First-principles data

According to DFT-r2SCAN, Mg3Co4Ge3 (I4/mmm) (remark: the magnetic order is undecided) has a max. atomic moment of 0.38 Bohr magnetons, a saturation magnetization of 0.00 T, a magnitude of the spin polarization at the Fermi level of 0.00 % and an E(lowest non-FM order) − E(FM) of -1 meV per magnetic atom.
According to DFT-r2SCAN, PbNiO3 (Fd-3m) (remark: the magnetic order is undecided) has a max. atomic moment of 0.52 Bohr magnetons, a saturation magnetization of 0.20 T, a magnitude of the spin polarization at the Fermi level of 69 % and an E(lowest non-FM order) − E(FM) of 5 meV per magnetic atom.
At the DFT-r2SCAN level, RuO(PO4) (C2/c) shows a max. atomic moment of 1.20 Bohr magnetons, a saturation magnetization of 0.00 T and an E(lowest non-FM order) − E(FM) of -194 meV per magnetic atom.
At the r2SCAN+U level, Tb2CuO4 (Cmce, #64) (remark: 4f moments left out) shows a max. atomic moment of 0.57 Bohr magnetons, a saturation magnetization of 0.00 T and an E(lowest non-FM order) − E(FM) of -159 meV per magnetic atom.